## BaPdSn (P213)
PBEsol results
volume: 29.6 A^3/atom